Calculated properties

| crystal | space group | system | functional | result |
|---|---|---|---|---|
| NiCo | P-3m1 | neutral Co antisite on the Ni site, 36-atom supercell | PBEsol | density of electronic states g(E) within roughly 0.4 eV on either side of the Fermi level 1.063 states/eV per atom; spin polarisation near the Fermi level -61.70 %; M_tot per cell 41.94 Bohr magnetons; maximum site-projected spin moment 1.732 Bohr magnetons |
| Mo6NbTa5 | Immm | - | SG4 | density of electronic states g(E) within roughly 0.4 eV on either side of the Fermi level 0.767 states/eV per atom |
| PdNiGe | P4/nmm | As substituting for Ge, 1 in 8 | r²SCAN+SOC | density of electronic states g(E) within roughly 0.4 eV on either side of the Fermi level 0.307 states/eV per atom |
| anti-CdI2-type Ti2O | - | H on the O site, 1/9 substitution | r²SCAN+D3(BJ) | density of electronic states g(E) within roughly 0.4 eV on either side of the Fermi level 0.455 states/eV per atom |
| AuPtCa2 | P4/mmm | Pd on the Au site, 1/8 substitution | HSE12s | density of electronic states g(E) within roughly 0.4 eV on either side of the Fermi level 0.341 states/eV per atom |
| Pd3RhCa2Ge4 | P-4m2 | - | HISS | density of electronic states g(E) within roughly 0.4 eV on either side of the Fermi level 0.329 states/eV per atom |
| Cu2O3 | Cmmm | Cd on the Cu site (site 2 of 3), 1/12 substitution | r²SCAN+rVV10 | density of electronic states g(E) within roughly 0.4 eV on either side of the Fermi level 0.432 states/eV per atom; spin polarisation near the Fermi level -17.64 %; M_tot per cell 5.298 Bohr magnetons; maximum site-projected spin moment 0.476 Bohr magnetons |
| IrIn8O8 | I4/mmm | Cd substituting for In (site 2 of 2), 1 in 16 | r2SCAN | density of electronic states g(E) within roughly 0.4 eV on either side of the Fermi level 0.264 states/eV per atom; spin polarisation near the Fermi level -9.32 %; M_tot per cell 0.965 Bohr magnetons; maximum site-projected spin moment 0.036 Bohr magnetons |
| TiMo3C2N2 | P3m1 | neutral Mo vacancy (site 3 of 3), 32-atom cell | r2SCAN | density of electronic states g(E) within roughly 0.4 eV on either side of the Fermi level 0.337 states/eV per atom; spin polarisation near the Fermi level 11.01 %; M_tot per cell 3.071 Bohr magnetons; maximum site-projected spin moment 0.445 Bohr magnetons |
| Ti4GeN2 | Cmcm | Sn on the Ti site (14-fold site), 1/24 substitution | HSE06 | density of electronic states g(E) within roughly 0.4 eV on either side of the Fermi level 0.369 states/eV per atom |
| Ru4Zr3Sc | R-3m | Mg on the Sc site, 1/4 substitution | PBEsol | density of electronic states g(E) within roughly 0.4 eV on either side of the Fermi level 0.334 states/eV per atom |
| Rh3Ti4 | R-3 | neutral C interstitial, 28-atom supercell | optB86b-vdW | density of electronic states g(E) within roughly 0.4 eV on either side of the Fermi level 1.003 states/eV per atom |